Computed values

* Zr$_2$Pt$_2$GaAl (P$\bar{6}$m2): DFT (r2SCAN) resistivity times mean free path, ρλ (along c) 4.710 10⁻¹⁶ Ω m²
* Zr$_3$N$_2$ (R3m): DFT (r2SCAN) resistivity times mean free path, ρλ (along c) 13.65 10⁻¹⁶ Ω m²
* CdAgCu (I4mm): DFT (r2SCAN) resistivity times mean free path, ρλ (along c) 9.456 10⁻¹⁶ Ω m²
* NbPd2P2 (P-3m1): DFT (r2SCAN) resistivity times mean free path, ρλ (along c) 9.513 10⁻¹⁶ Ω m²
* Zn$_2$As (P4/nmm): DFT (r2SCAN) resistivity times mean free path, ρλ (along c) 12.90 10⁻¹⁶ Ω m²
* SrTa$_2$Si$_2$C (P4/mmm), on the lattice of SrMo2Si2C: DFT (r2SCAN) resistivity times mean free path, ρλ (along c) 57.75 10⁻¹⁶ Ω m²
* LaCa4Mg (P4/mmm): DFT (PBEsol) resistivity times mean free path, ρλ (along c) 27.08 10⁻¹⁶ Ω m², Poisson's ratio (Hill average) 0.295, longitudinal speed of sound in a polycrystal 3.761 km/s, transverse speed of sound in a polycrystal 2.029 km/s, elastic Debye temperature 203.9 K
* Sr2Ir3Rh (R-3m): DFT (r2SCAN) resistivity times mean free path, ρλ (along c) 18.41 10⁻¹⁶ Ω m²
* BaNi2As2 (P-3m1): DFT (r2SCAN) resistivity times mean free path, ρλ (along c) 19.29 10⁻¹⁶ Ω m²
* CaLa$_2$Zn$_3$ (P4/mmm): DFT (r2SCAN) resistivity times mean free path, ρλ (along c) 21.02 10⁻¹⁶ Ω m²
* VAuGa$_2$ (P4/mmm): DFT (PBEsol) resistivity times mean free path, ρλ (along c) 21.56 10⁻¹⁶ Ω m²
* LaCu$_2$B$_2$C (I4/mmm): DFT (r2SCAN) resistivity times mean free path, ρλ (along c) 16.75 10⁻¹⁶ Ω m²